Simulation summary

Crystal & Space group & Method & Remark & Result \\
\hline
CdFeF$_6$ (cadmium iron fluoride) & P-31c & r²SCAN+U & - & ρ$_{calc}$ 4.37 g/cc; energy relative to the most stable decomposition products 17 meV per atom \\
PbSc$_2$Se$_4$ (lead scandium selenide) & Cmcm & r²SCAN+rVV10 & - & incompressibility 63 GPa \\
Br$_2$GeH$_2$ & P1 & r²SCAN+D4 & - & V/N 24.6 Å³ per atom \\
Pm2Y2S3F2 & R-3m & r²SCAN+rVV10 & - & formation energy -2.81 eV per atom \\
Ag3Fe4O8 & C2/m & r²SCAN+U & the magnetic order is undecided & max. atomic moment 3.98 μ_B; saturation magnetic polarisation J$_s$ 0.05 T; absolute spin polarisation at the Fermi level 38 %; min(E$_{non}$-FM) − E$_{FM}$ -20 meV per magnetic atom \\
Cl$_2$Pd$_2$Se & Imm2 & r²SCAN+rVV10 & - & theoretical energy gap 0.00 eV \\
Si2(CN2)N2 & Aea2 & r2SCAN & - & total magnetic moment per atom 0.00 μ_B/atom \\
Tl2Hf3O7 & P21/m & HSE06 & - & total magnetic moment per atom 0.00 μ_B/atom \\